Simulation summary

Calculations on wurtzite InN (P63mc) (-4.5% biaxial strain in the (10-10) plane) with r2SCAN yield a lattice constant c of 5.470 Å, a density of 7.191 g/cm³, a mean distance to the nearest neighbour of 2.134 Å, a shortest distance from In to its first shell of neighbours of 2.134 Å, a longest distance from In to its first shell of neighbours of 2.141 Å and a strain normal to the (10-10) plane of 4.282 %. In experiments on unstrained InN (hexagonal, P63mc), the density is 6.88 g/cm³ (298 K). In experiments on unstrained InN (wurtzite, P63mc), a = 3.54, c = 5.74 Å.